Calculated properties

The reaction O-H* + AlMe3 → O-AlMe2* + CH4 (first ligand exchange) on dried amorphous SiO2, with strained, exposed Si and 1.4 free OH per nm² (1.45 nm² cell) was studied in r2SCAN+rVV10 (remark: one patch of a glass that a learned potential made), where its ΔE_ZPE of the intrinsic activation barrier (adsorbed state → TS) equals -0.07 eV, its ΔE_ZPE of the TS with respect to the separated reactants equals -0.03 eV, its change in the pre-reaction adsorption energy on including ZPE equals 0.04 eV and its zero-point vibrational contribution to the energy of reaction, from isolated reactants to isolated products equals 0.05 eV.

Within r2SCAN+rVV10, the etch step (*Ge)2GeI2 → the surface without it + GeI2(g) (GeI2 leaving; once the site has reacted with 1 HI) on (100) germanium with a 2×1 dimer reconstruction and every dimer atom singly H-terminated (1.28 nm² cell) (remark: the saddle may be that of another motion) is found to have a zero-point correction to the activation barrier of -0.06 eV.